Simulation summary

HSE06 gives pseudobrookite Sc2TiO5 (remark: without LO-TO splitting) a highest zone-center phonon frequency of 793 cm⁻¹.

r²SCAN+U+rVV10 predicts that the (201) facet of CuGeO3 in C2/m, monoclinic has a surface energy of 0.3 J/m².

r2SCAN predicts that Ba24Zr3RuO31S in Cm, monoclinic has a calculated band gap of 0.8 eV.

r2SCAN predicts that In3Ga2Al4As9 in Imm2, orthorhombic has a formation energy of -0.5 eV per atom.

HSE06 gives Ba2CaH2O2 in I4/mmm, tetragonal a calculated band gap of 4.2 eV.

r²SCAN+rVV10 predicts that KLaGeO4 in Pnma has a volume of 17 Å³ per atom.

the study of doping limits (r²SCAN+rVV10, against HSE06's band edges) predicts that Cu2Mg8S9 in P-31m, trigonal has a p-type doping limit above the valence-band top of 0.78 eV and a n-type doping limit below the conduction-band bottom of 1.76 eV.

r2SCAN predicts that ordered Hf0.25Ti0.75O2 in P21, monoclinic has a bulk modulus of 209 GPa.

r2SCAN gives Ta4Fe3 in P6/mmm, hexagonal a volume of 15 Å³ per atom.

r²SCAN+rVV10 predicts that Na2Si4O9 in P-1, triclinic has a shear modulus of 24 GPa and a Young's modulus of 57 GPa.

r²SCAN+rVV10 gives LiIn2S3Cl in P4332, cubic a binding energy of a hydrogen-like donor of 77.5 meV, an orbital radius of a hydrogen-like donor of 9.2 Å and a static permittivity that screens a point charge of 10.4.

r2SCAN gives Na3AlO2 in P-3m1, trigonal a density of 2.39 g/cm³, a cohesive energy of 3.77 eV/atom and a states at Fermi level of 0.111 per eV per atom.

r2SCAN predicts that the (100) surface of Fe4N3 in I4/mmm has a surface energy of 1.2 J/m².

r²SCAN, from the Fermi surface predicts that WRu2Os in Cmcm, orthorhombic has a mean plasma frequency of 5.68 eV.

r2SCAN predicts that the (10-11) facet of Y2Ru3Ir in R-3m, rhombohedral has a work function of 2.8 eV.

r²SCAN+rVV10 gives Y3Si4 in Cmcm, orthorhombic a density of 4.31 g/cm³, an energy above competing phases of 115 meV/atom, a cohesive energy of 5.32 eV/atom and a states at Fermi level of 0.51 per eV per atom.

r²SCAN+rVV10 predicts that NaZr2B5 in R-3m has a density of 4.60 g/cm³, an energy above competing phases of 73 meV/atom, a cohesive energy of 6.33 eV/atom and a states at Fermi level of 0.17 per eV per atom.

r²SCAN, Reuss's bound at 300 K predicts that alpha-MnS in Fm-3m, cubic has a Reuss bulk modulus at 300 K by r2SCAN of 79.9 GPa. In experiments on MnS (Fm-3m), the bulk modulus is 72 GPa (alabandite, powder, isothermal, static compression).

r²SCAN+rVV10 predicts that Ba2ZrTiS6 in Pc has a density of 4.28 g/cm³, an energy above competing phases of 24 meV/atom and a cohesive energy of 5.41 eV/atom.

r²SCAN+rVV10 predicts that Li3CdAsSe in R-3m, rhombohedral has a volume of 19 Å³ per atom.

r²SCAN+rVV10 predicts that Li3Ti8B18 in P-6m2, hexagonal has a net magnetic moment of 0.0 μB per atom.

PBEsol gives Nb2InC in R-3m, rhombohedral a formation energy of -0.4 eV per atom.

r2SCAN predicts that ReNiSiP in P63mc, hexagonal has a net magnetic moment of 0.0 μB per atom.

r2SCAN predicts that ScCu4Ag in F-43m, cubic has a formation energy of -0.2 eV per atom.